First-principles data

| crystal | symmetry | system | functional | result |
|---|---|---|---|---|
| orthorhombic barium nickel zinc silicide Ba16NiZn2Si29 | Pmm2 | wavelength: 633, thickness: 10 | r2SCAN+rVV10 | CIE 1976 colour parameter b* 2; chroma 7; solar absorptance of a flat surface 50 %; daylight transmittance at a film thickness of 10 nm 48 %; hyperbolic bandwidth 0.00 eV; polarised reflectance contrast ΔR at 633 nm 17 points |
| triclinic magnesium scandium titanium nitride MgSc4Ti11N17 | P1 | wavelength: 633, thickness: 10 | r2SCAN meta-GGA | CIE 1976 colour parameter b* -6; chroma 6; solar absorptance of a flat surface 54 %; daylight transmittance at a film thickness of 10 nm 63 %; hyperbolic bandwidth 0.00 eV; polarised reflectance contrast ΔR at 633 nm 13 points |
| rhombohedral tin bismuth antimonide SnBi3Sb6 | R3m | wavelength: 633, thickness: 10 | r2SCAN+rVV10 | CIE 1976 colour parameter b* -2; chroma 3; solar absorptance of a flat surface 30 %; daylight transmittance at a film thickness of 10 nm 8 %; hyperbolic bandwidth 0.00 eV; polarised reflectance contrast ΔR at 633 nm 4 points |
| rhombohedral Ba8Pb3Bi4PtO24 | R-3 | wavelength: 555, thickness: 200 | r2SCAN+rVV10 | CIE 1976 colour parameter b* 18; chroma 19; solar absorptance of a flat surface 76 %; daylight transmittance at a film thickness of 200 nm 0.00 %; hyperbolic bandwidth 0.00 eV; polarised reflectance contrast ΔR at 555 nm 0 points |